Simulation summary

Q: What does r²SCAN+rVV10 give for antipolar orthorhombic HfO2 (Pbca) with La substituting 6.25% of cation sites and 1.56% compensating O-site vacancies, dopants ordered plane by plane into adjacent cation planes perpendicular to the polar phase's b axis (Hf30La2O63 supercell, zero stress)?
A: The effective CN of La is 6.8, the average first-shell bond length of La is 2.407 Å, the effective CN of Hf is 6.7, the average first-shell bond length of Hf is 2.131 Å, the effective CN of O is 3.3 and the average first-shell bond length of O is 2.134 Å.

Task: estimate the r²SCAN+rVV10 result for cation-anion co-doped m-Hf0.5Zr0.5O2 (P21/c), La on 6.25% of cation sites, H on 3.12% of anion sites (relaxed lattice parameters and positions (zero stress), one Hf15Zr15La2O62H2 SQS, no configurational averaging).
Answer: effective CN of La 6.6, average first-shell bond length of La 2.335 Å, effective CN of Hf 6.7, average first-shell bond length of Hf 2.126 Å, effective CN of Zr 6.7 and average first-shell bond length of Zr 2.141 Å